First-principles data

Ta-Mo compound TaMo$_{2}$ [Fmmm], (001) biaxial strain, ε$_{∥}$ = +1.5%, ε$_{⊥}$ = 0 by LDA → density of states within about 0.2 eV of the Fermi level 0.553 states/eV per atom
NbSnS4, sheet by PBE → density of states within about 0.2 eV of the Fermi level 0.447 states/eV per atom
tungsten oxide WO$_{2}$ [P4$_{2}$/mnm], with the lattice vectors of MnO$_{2}$ by PBEsol (remark: doubtful) → density of states within about 0.2 eV of the Fermi level 0.478 states/eV per atom
Pb2HfRuO6 [P4/mmm] by r²SCAN → density of states within about 0.2 eV of the Fermi level 0.241 states/eV per atom, spin polarisation near the Fermi level -91.22 %
B2 NiGa [Pm-3m] by RPBE → density of states within about 0.2 eV of the Fermi level 0.467 states/eV per atom, mean Fermi velocity 6.613 10⁵ m/s
GeIn$_{2}$S$_{2}$Te$_{2}$ [Imm2] by PBEsol → density of states within about 0.2 eV of the Fermi level 0.290 states/eV per atom
hafnium zirconium nitride Hf$_{3}$ZrN$_{4}$ [C2/m], (010) biaxial strain, ε$_{∥}$ = -3%, ε$_{⊥}$ = 0 by PBE → density of states within about 0.2 eV of the Fermi level 0.299 states/eV per atom, mean in-plane stress, positive in tension -21.91 GPa
C15 ZrMn$_{2}$ [Fd-3m], non-spin-polarized by LDA → density of states within about 0.2 eV of the Fermi level 1.816 states/eV per atom, energy relative to the ferromagnetic start 0.00 meV per Mn atom